Calculated properties

Calculations on Sr3OS2 (C2/c) with DFT (r2SCAN) yield a stiffness coefficient c11 of 116 GPa, a stiffness coefficient c12 of 23.1 GPa, a stiffness coefficient c13 of 41.4 GPa, a stiffness coefficient c22 of 87.2 GPa, a stiffness coefficient c23 of 22.3 GPa and a stiffness coefficient c33 of 112 GPa.

Calculations on SnPdRhNi (I-4m2) with DFT (r2SCAN) yield a free-carrier plasma frequency of 3.28 eV, a root-mean-square Fermi velocity of 3.13 ×10⁵ m/s, an interconnect figure of merit ρλ of 18.1 ×10⁻¹⁶ Ω m², a minimum plasma frequency of 3.04 eV, a largest principal plasma frequency of 3.73 eV and a product of resistivity and electron mean free path along the most favourable axis of 15.1 ×10⁻¹⁶ Ω m².

With DFT (r2SCAN), we obtain for SnFeMg14 (P-6m2) a number of electrons per f.u. not assigned to any atom of 1.48.

Calculations on CoNa3O3 (P-1) with hybrid DFT (HSE06) yield a highest Co on-site moment magnitude within atom-centered spheres of 2.82 Bohr magnetons and a highest O on-site moment magnitude within atom-centered spheres of 0.28 Bohr magnetons.